formula  space group  case  theory  relative coherence contribution to the lattice thermal conductivity at 300 K (BTE, r2SCAN, one element's mass changed) [%]  4-phonon to total scattering rate ratio τ_4ph⁻¹/τ_tot⁻¹ for heat-carrying modes with one element's mass rescaled (phonon BTE, r2SCAN, 300 K) [%]  phonon mean free path at 50% cumulative lattice thermal conductivity at 300 K (BTE, r2SCAN, one element's mass changed) [nm]  a-axis lattice thermal conductivity κ_lat at 300 K with mass substitution on one element (r2SCAN, phonon BTE) [W/m·K]  r2SCAN lattice thermal conductivity κ_lat in the b direction at 300 K from the Boltzmann transport equation with one element's mass altered [W/m·K]  c-axis lattice thermal conductivity at 300 K from the Boltzmann transport equation in r2SCAN with the atomic mass of one element altered [W/m·K]
Hg2 S3 Zn1  Cmc2₁  temperature: 300, mass of: Hg, mass: 65.4  Boltzmann equation in r²SCAN, with Hg's mass set to 65.4  11.74  37.8  21.0  1.58  1.59  1.73
Hf1 Se4 Te1  P2/m  temperature: 300, mass of: Te, mass: 178.5  Boltzmann equation in r²SCAN+rVV10, with Te's mass set to 178.5  3.07  10.0  60.7  1.33  5.98  5.96
tantalum orthoborate  I4₁/amd  temperature: 300, mass of: B, mass: 92.9  Boltzmann equation in r²SCAN, with B's mass set to 92.9  1.26  1.8  112.1  36.46  36.46  40.24
Hg1 Mg2 Se4 Zn1  I4̄2m  temperature: 300, mass of: Hg, mass: 65.4  Boltzmann equation in r²SCAN+rVV10, with Hg's mass set to 65.4  3.28  28.6  52.2  3.97  3.97  3.39
ordered MgTe₀.₇₅S₀.₂₅  Pmm2  temperature: 300, mass of: S, mass: 127.6  Boltzmann equation in r²SCAN, with S's mass set to 127.6  0.64  14.4  89.7  12.96  11.66  11.10
Bi1 Ga2 P1  I4̄2d  temperature: 300, mass of: Ga, mass: 27.0  Boltzmann equation in r²SCAN+rVV10, with Ga's mass set to 27  0.56  10.2  705.1  19.60  19.60  16.38
Ga5 Sb3 Sn1 Te1  P1  temperature: 300, mass of: Ga, mass: 114.8  Boltzmann equation in r²SCAN+rVV10, with Ga's mass set to 114.8  1.21  11.3  166.4  9.79  9.92  9.85
Y2O2Se  P-3m1  temperature: 300, mass of: Y, mass: 232.0  Boltzmann equation in r²SCAN, with Y's mass set to 232  0.60  6.0  40.4  14.38  14.38  9.11
CuCdGaS3  Cm  temperature: 300, mass of: Cd, mass: 65.0  Boltzmann equation in r²SCAN, with Cd's mass set to 65  1.87  18.0  117.5  6.15  7.70  5.99
Cd1 Ge2 O5  P1̄  temperature: 300, mass of: Cd, mass: 40.1  Boltzmann equation in r²SCAN, with Cd's mass set to 40.1  11.19  11.0  23.3  5.15  4.72  5.51
Al1 Cu1 Ge1 Te4  I4̄  temperature: 300, mass of: Cu, mass: 200.6  Boltzmann equation in r²SCAN, with Cu's mass set to 200.6  1.22  7.7  115.6  3.27  3.27  3.04
ZnIn2SnP4  I-42m  temperature: 300, mass of: Sn, mass: 65.4  Boltzmann equation in r²SCAN, with Sn's mass set to 65.4  0.19  18.1  392.4  34.54  34.54  32.18
Be2 Cu1 Ga1 Te4  I4̄2m  temperature: 300, mass of: Be, mass: 65.4  Boltzmann equation in r²SCAN, with Be's mass set to 65.4  0.71  11.1  110.6  16.75  16.75  14.60
AZTS  I4̄2m  temperature: 300, grain: 20, mass of: Ag, mass: 63.5  Boltzmann equation in r²SCAN, with Ag's mass set to 63.5  10.69  34.3  14.4  1.70  1.70  1.15
CuZn2AlTe4  I-42m  temperature: 300, mass of: Te, mass: 79.0  Boltzmann equation in r²SCAN, with Te's mass set to 79  1.06  13.3  205.4  8.98  8.98  9.12
Au2 O4 Sr1  I4₁/a  temperature: 300, mass of: Sr, mass: 300.0  Boltzmann equation in r²SCAN, with Sr's mass set to 300  1.75  5.9  80.3  9.48  9.48  11.57